| Crystal | Functional | Remark | Result |
|---|---|---|---|
| Gd₃Si₅/Ga₂AsSb(110) metal-semiconductor junction | r²SCAN with HSE06 band edges | this method failed a lab check: a barrier's change between two contacts on one III–V crystal; this method failed a lab check: a barrier's change between two nitrides or other such compounds on Si or Ge; 4f levels left out | n-type Schottky barrier 0.35 eV; p-type Schottky barrier 0.07 eV |
| Si covered by Hf₀.₈La₀.₂O₁.₉ | r²SCAN with hybrid band edges | a learned potential made the glass; this method failed its lab check | electron injection barrier 1.648 eV; hole injection barrier 3.462 eV |
| In(101) on a BaF₂(110) substrate | r²SCAN+rVV10 with HSE06 band edges | - | n-type Schottky barrier 3.10 eV |
| ScSi on Si(001), with segregated Pd | r²SCAN with HSE06 band edges | this method failed its lab check | n-type Schottky barrier 0.50 eV; p-type Schottky barrier 0.62 eV |